DFT results

Crystal  Theory  Remark  Migration energy of the substitutional argon–rhodium vacancy complex along [001] [eV]  Migration energy of the substitutional argon–rhodium vacancy complex along [1-20] [eV]  Em^[001] (Ar interstitial/interstitialcy) [eV]
argon grain-boundary diffusion along the CSL Σ5 (210)[001] symmetric tilt boundary in face-centred cubic rhodium  RPBE  the same calculation in r2SCAN missed its lab check  2.03  2.59  1.26